Calculated properties

Q: What does SevenNet-0 (machine-learned potential) give for V2CrB6 [P6/mmm]?
A: The elastic constant C44 is 29.24 GPa, the Poisson's ratio (Hill average) is 0.404, the longitudinal speed of sound in a polycrystal is 8.388 km/s, the transverse speed of sound in a polycrystal is 3.364 km/s and the elastic Debye temperature is 574.1 K.

Task: estimate the PET-OMAD-S (machine-learned potential) result for Ti$_3$Pd$_4$ [I4/mmm] (remark: doubtful: the cell is unstable against strain in DFT).
Answer: elastic constant C44 79.25 GPa and Poisson's ratio (Hill average) 0.356